At the HSE06 on r2SCAN geometries level, an O atom (bonded to 1 In, 1 Ga and 1 Zn; 2.85 Å from the defect) at an O vacancy holding one H (charge +1; as H on metal; the missing O was bonded to 1 In, 1 Ga and 2 Zn; nearest metals Ga at 1.9 Å, Zn at 2.4 Å, Zn at 2.5 Å, In at 2.8 Å and Ga at 3.3 Å) in melt-quenched amorphous InGaZnO4 (quench rate 270 K/ps) (remark: such values missed their lab check; a learned potential made the glass) shows a quadrupole coupling C_Q of ¹⁷O of 5.38 MHz.